ωB97M-V/C-PCM//B3LYP-D4 predicts that aqueous-phase Si–C scission by HF in the Si(OH)3-CH2Si(OH)3 cluster model of SiC or SiCO (3 extra explicit H2O, [etchant] = 1 M, associative pathway) (remark: this method missed its lab check) has a Gibbs energy barrier at 25 °C (largest rise from the reactants or any minimum reached first) of 149.6 kJ/mol and a log10 of the Eyring rate per bond in s⁻¹ (25 °C, 1 mol/L of etchant) of -13.4.
binary-encounter-Bethe (BEB) theory on G0W0 levels//ωB97X-D3(BJ) predicts that gaseous Ru(dmbd) (name: (2,3-dimethylbutadiene)ruthenium) (remark: not checked against measurements) has a total electron-impact ionization cross section at 8 eV of 0.806 Å², a total electron-impact ionization cross section at 10 eV of 2.44 Å², a total electron-impact ionization cross section at 12 eV of 4.34 Å², a total electron-impact ionization cross section at 15 eV of 7.60 Å², a total electron-impact ionization cross section at 20 eV of 13.2 Å² and a total electron-impact ionization cross section at 30 eV of 20.6 Å².
HISS predicts that interstitial O near the interface of amorphous La2O3 on amorphous SiO2 (3.3 Å into the amorphous La2O3 from interface 1, bonded to 3 La + 1 O at charge 0, bonded to 4 La at charge -2) (remark: one site in one model; a metastable level in HSE06; the defect moves or rebonds away from this site; not converged with the cell's size; the same calculation in HSE06 missed its lab check) has a transition level above valence band of amorphous La2O3 (-1/-2) of 1.73 eV.
LAK on r²SCAN geometries predicts that an O atom (bonded to 2 Ga and 1 Zn; to 1 In, 2 Ga and 1 Zn without the defect; 2.82 Å from the defect) at interstitial H (charge -1; as H on metal; nearest metals Ga at 1.6 Å, In at 1.9 Å, Ga at 2.9 Å, In at 3.3 Å and Ga at 3.4 Å) in a-InGaZnO (In:Ga:Zn = 2:3:1) (remark: such values missed their lab check; a learned potential made the glass; usually not the lowest form at this charge; includes a lasting rearrangement of the glass) has a quadrupole coupling C_Q of ¹⁷O of 3.77 MHz.
LAK on r²SCAN geometries predicts that an In atom (bonded to 6 O; 2.78 Å from the defect) at an O vacancy holding one H (charge -1; as H on metal; the missing O was bonded to 1 In and 3 Zn; nearest metals In at 1.5 Å, Zn at 1.8 Å, Zn at 1.9 Å, Zn at 2.2 Å and In at 3.3 Å) in non-crystalline In-Zn oxide of metal composition In:Zn = 1:3 (remark: such values missed their lab check, which had only other elements; a learned potential made the glass; it may ionize in a larger cell; metals trap two of the electrons, and in HSE06 such forms are almost never as stable as charge +1) has a quadrupole coupling C_Q of ¹¹⁵In of 68 MHz.
HSE06 ΔSCF on r²SCAN geometries gives the B_Si–C_Si complex in 4H-silicon carbide (space group No. 186) (4H polytype, charge +1, on the Si site with 4 C at 1.88 to 1.89 Å, atom: Si with 4 C at 1.86 to 1.95 Å, 3.1 Å from the defect) (remark: such values missed their lab check; the frozen core may make Si's shifts 10 to 20% too large) a core-level Si 2p binding-energy shift (relative to the same site in the perfect crystal) of 0.62 eV and a core-level Si 2p binding-energy shift (relative to the mean over Si's sites in the perfect crystal) of 0.60 eV.
r²SCAN on HSE06 geometries predicts that Ru on Sn's site in rutile SnO2 (space group P42/mnm) (charge 0, spin 1, about D2h symmetry, nucleus: Sn with 6 O at 2.06 to 2.07 Å, 3.7 Å from the atom with the most spin, mean of 4 alike) (remark: the isotropic part lacks core polarization) has an isotropic ¹¹⁹Sn hyperfine coupling a of 19.3 MHz and an axial ¹¹⁹Sn hyperfine coupling b (A∥ = a + 2b) of 0.47 MHz.
ωB97M-V//ωB97X-D3(BJ) predicts that the gas-phase dissociation Si(GeH3)(NMe2)3⁺ → Si(GeH3)(NMe2)2 + NMe2⁺ (rearranged) (remark: not checked against measurements) has a dissociation energy at 0 K of 2.39 eV.
DD-PBE0 on HSE06 geometries gives the Ta_Zr–V_O complex in monoclinic zirconium dioxide (space group No. 14) (charge 0, spin 1/2, on the O site with 4 Zr at a mean 2.21 Å, about C1 symmetry, nucleus: Zr with 7 O at 2.04 to 2.27 Å, 3.58 Å from the atom with the most spin) a net spin on the atom (in its Voronoi cell) of 0.005 electrons.
optB88-vdW//rev-vdW-DF2 predicts that the reaction Ni(CH2CHCH2)(Cp)* → Ni(CH2CHCH2)* + (Cp)* on Al/Ni-terminated NiAl(110) precovered with 2.1 CH3CH(CH2)CH3 per nm² (simulation cell of 0.94 nm² in the surface plane) (remark: the same calculation in rev-vdW-DF2 missed its lab check on clean surfaces' barriers; DFT didn't follow the whole path; the clean surface's value is doubtful; it binds differently on the clean surface) has an energy of the transition state less that on the clean surface, both relative to the gas of -0.66 eV.
PBE0-D3(BJ)/SMD//B3LYP-D4 gives HF cleavage of Si-C in SiF3-CH2OH(aq), a cluster model of a low-κ film as made or after plasma (3 extra explicit H2O, [etchant] = 1 M, associative pathway) (remark: this method missed its lab check; the change with temperature is unreliable) a log10 of the Eyring rate per bond in s⁻¹ (80 °C, 1 mol/L of etchant) of -5.9.
rev-vdW-DF2 predicts that the band of the symmetric C-H stretch of CH3 bonded to Zn (one mode per cell) at the reacting site after the step Zn(CH3)2(g) + H* → ZnCH3* + CH4(g) (at a surface P atom; with one H on each dimer) on H-covered In0.5Ga0.5P(001) 2×2 surface (lateral cell size 1.3 nm²) (remark: the product may have lower forms) has a mean length of the stretching bonds of 1.100 Å.